First-principles data

1. chlorine at the [1-10] tilt Σ3 (112) symmetric coincidence-site-lattice grain boundary in BCC W, one solute atom per 0.74 nm²: DFT-r2SCAN (remark: only its sign was checked against measurements) Rice-Wang ΔW_sep per solute, most favorable free-surface site on either side of the fracture (< 0 embrittling) -7.10 eV, solute-induced change in work of separation, with the solute at its most stable site on either fracture surface -1.54 J/m²
2. α-cristobalite SiO2(101) with 4.9 single silanols per nm², reaction Ni(CO)4 → Ni(CO)3* + CO (neutral ligand's displacement), 1.63 nm² cell: ωB97M-V//r2SCAN+rVV10 (remark: not checked against measurements) adsorption energy of the reactant before it reacts (negative values mean binding) -0.50 eV, reaction energy ΔE, separated reactants → separated products 0.60 eV, reaction energy ΔE, separated reactants → separated products, at the most favorable site found 0.45 eV, reaction energy to the adsorbed product state, referenced to the separated reactants, before desorption 0.44 eV, desorption energy of the gas-phase product 0.16 eV
3. boron nitride (BN), B recoil, hexagonal BN structure, bonded to 3 N, 192-atom cell at 0 K, at r2SCAN+rVV10's lattice, kicked about 3° off [11-20], 33° from pointing at a bonded neighbour, on a line that passes 0.1 Å from the B atom 2.5 Å ahead, one trajectory after a recoil of 81 eV: RPBE on r2SCAN geometries (remark: not checked against measurements) stored energy of the relaxed damage 10.66 eV
4. layered hexagonal (held flat) Zn0.67Mg0.33O with La on 12.5% of the cation sites and compensating vacancies on 6.25% of the cation sites, stress-free, one quasi-random Zn23Mg16La6O48 cell: r2SCAN+rVV10 (remark: not checked against measurements) energy difference from the wurtzite phase, E − E_wurtzite 79.9 meV per formula unit